DFT results

Formula & System & Theory & Remark & Infrared intensity per cell for polarization perpendicular to the surface [km/mol] \\
\hline
α-cristobalite SiO2(101) with 4.9 single silanols per nm² & band of the antisymmetric N-C stretch of CH3 bonded to N (mixed with the rock of CH3 bonded to N; 3 modes per cell) at the reacting site before the step O-Mo(NMe2)3* → O-MoH(NMe2)2* + MeN=CH2 (earlier: Mo(NMe2)4 binds at O-H and loses NMe2 as HNMe2), 1.6 nm² cell & r2SCAN+rVV10 & not checked against measurements & 14 \\
Si(100)-p(2×2) (clean, buckled dimers) & band of the antisymmetric N-C stretch of CH3 bonded to N (mixed with the bend of CH bonded to two C and Hf; rock of CH3 bonded to N; the 3rd highest in wavenumber of 3 such; one mode per cell) at the reacting site after the step HfCp(NMe2)3 → Hf(C5H5)(NMe2)2* + NMe2*, 1.2 nm² per periodic cell & DFT-PBEsol & not checked against measurements; the product may have lower forms & 0.0 \\
hydroxylated (0001) surface of α-Al₂O₃ at a bridging OH coverage of 15.3 nm⁻² & band of the Ru-C stretch of C bonded to O and Ru (mixed with the skeletal bend at C bonded to O and Ru; skeletal bend at Ru bonded to six C and O; one mode per cell) at the reacting site after the step Ru(chd)(CO)3 → Ru(chd)(CO)2* + CO (chd = 1,3-cyclohexadiene), 1.4 nm² per periodic cell & r2SCAN+rVV10 & not checked against measurements; the product may have lower forms & 3.1 \\
Ru(0001) with no preadsorbed species & band of the antisymmetric C-H stretch of CH3 bonded to N (2 modes per cell) at the reacting site after the step NMe2* → NMe* + CH3* (earlier: NMe2 is adsorbed alone), 1.0 nm² per periodic cell & DFT-PBEsol & not checked against measurements; the product may have lower forms & 0.0 \\